Q: What does r2SCAN+rVV10 give for a Pt<sub>Ir</sub> center in Cs<sub>3</sub>IrO<sub>4</sub> in I4/mmm, #139 (substituted fraction x = 1/4) (remark: doubtful: it includes the strain energy of another functional's geometry)?
A: The substitution energy is 1.24 eV.

Q: What does LDA give for a Bi<sub>Sb</sub> center (site 2 of 2) in SbS<sub>2</sub> in C2/m, #12 (substituted fraction x = 1/12) (remark: doubtful: it includes the strain energy of another functional's geometry)?
A: The substitution energy is -0.21 eV.

Task: estimate the r2SCAN+rVV10 result for a Ru<sub>Fe</sub> center in Mg<sub>2</sub>Fe<sub>3</sub>P in R-3m, #166 (substituted fraction x = 1/12) (remark: not the ground state).
Answer: substitution energy -0.56 eV

Task: estimate the SOGGA result for a Se<sub>Br</sub> center in InSb<sub>2</sub>O<sub>4</sub>Br in P4/mmm, #123 (substituted fraction x = 1/4) (remark: doubtful: it includes the strain energy of another functional's geometry).
Answer: substitution energy 1.84 eV

Task: estimate the PET-OMat-S+D3(BJ) (machine-learned potential) result for a Hg<sub>Cu</sub> center in Cu<sub>2</sub>Ga<sub>2</sub>STe<sub>3</sub> in C2, #5 (substituted fraction x = 1/8).
Answer: substitution energy 0.72 eV

Task: estimate the SevenNet-l3i5 (machine-learned potential) result for a S<sub>O</sub> center (next to 1 Ga and 2 Ta) in GaTaO<sub>4</sub> in Cmmm, #65 (substituted fraction x = 1/16).
Answer: substitution energy 4.02 eV

Task: estimate the r²SCAN result for a Pt<sub>Pd</sub> center (site 1 of 5) in NbPd<sub>14</sub>Ag in P4/mmm, #123 (substituted fraction x = 1/28).
Answer: substitution energy -0.09 eV

Task: estimate the PBEsol result for Ga substituting for Sn in Pd6SnBi2 in Cm (1 in 4).
Answer: substitution energy 0.23 eV

Task: estimate the PBEsol+D3(BJ) result for a B<sub>Si</sub> center (site 1 of 2) in keatite (SiO<sub>2</sub>) (substituted fraction x = 1/12) (remark: doubtful: it includes the strain energy of another functional's geometry).
Answer: substitution energy 3.67 eV

Task: estimate the SevenNet-l3i5 (machine-learned potential) result for Cd substituting for In (site 2 of 5) in In5GaP3As3 in Pm (1 in 10).
Answer: substitution energy 0.33 eV

Task: estimate the PBEsol result for W substituting for Hf (site 1 of 2) in MgHf4Se8 in R-3m (1 in 8).
Answer: substitution energy 3.49 eV

Q: What does mBEEF give for an As<sub>Al</sub> center in H-phase Ti<sub>2</sub>AlN (substituted fraction x = 1/8) (remark: doubtful: it includes the strain energy of another functional's geometry)?
A: The substitution energy is -0.10 eV.

Task: estimate the optB86b-vdW result for a Ge<sub>Si</sub> center (next to 5 Ni and 4 Pt) in PtNi<sub>3</sub>Si<sub>2</sub> in P4mm, #99 (substituted fraction x = 1/8) (remark: doubtful: it includes the strain energy of another functional's geometry).
Answer: substitution energy 0.69 eV

Task: estimate the PBEsol result for a Cu<sub>Ru</sub> center (site 2 of 2) in 6H-BaRuO<sub>3</sub> in P6<sub>3</sub>/mmc, #194 (substituted fraction x = 1/6).
Answer: substitution energy 0.94 eV

Task: estimate the r2SCAN+rVV10 result for a Bi<sub>Ca</sub> center in CaLa<sub>2</sub>Se<sub>4</sub> in P2/m, #10 (substituted fraction x = 1/4).
Answer: substitution energy 5.04 eV

Task: estimate the AM05 result for an Ag<sub>Pd</sub> center in HfPdCu in P4/nmm, #129 (substituted fraction x = 1/8) (remark: doubtful: it includes the strain energy of another functional's geometry).
Answer: substitution energy 1.25 eV